DFT results

formula	symmetry	system	functional	tensile surface stress averaged over directions [N/m]
Mg6In5Sn	Immm	(011) surface, ending in half a plane of Sn over Mg	r²SCAN	0.5
SrRu2As2	I4/mmm	(001) surface, ending in half a plane of Sr over As	r²SCAN	1.0
BiAu2Sr2	Cmmm	(041)-oriented surface, terminated by Au over Sr2Bi	r2SCAN+rVV10	0.7
ordered Mg0.5Zn0.5Se0.5S0.5	R3m	(11-20)-oriented surface, terminated by MgZnSeS over MgZnSeS	r²SCAN	0.1
Pt3Ni3Mn2	Pmmm	(112)-oriented surface, terminated by Pt3Ni3Mn2 over Pt3Ni3Mn2	r²SCAN	1.7
yttrium disilicide (YSi2)	P6/mmm	(0001)-oriented surface, terminated by a half layer of Si over Y	r²SCAN	1.6
InCd2AgS4	I-42m	(001)-oriented surface, terminated by a half layer of Cd over 2 S	r2SCAN+rVV10	0.1
AlAu2Ba	Pnma	(001)-oriented surface, terminated by Au over Al	r²SCAN	0.7
chromium arsenide (CrAs)	P63/mmc	(10-11)-oriented surface, terminated by a half layer of Cr over As	r²SCAN	0.3
Sn3Ca	Pm-3m	(110)-oriented surface, terminated by a half layer of Sn over CaSn	r²SCAN	0.4
ytterbium nickel borocarbide (YbNi2B2C)	I4/mmm	(101)-oriented surface, terminated by a half layer of Yb over Ni	r²SCAN	0.7
CaZnOS	P63mc	(10-10) surface, ending in half a plane of Zn2O2 over CaS	r²SCAN	0.6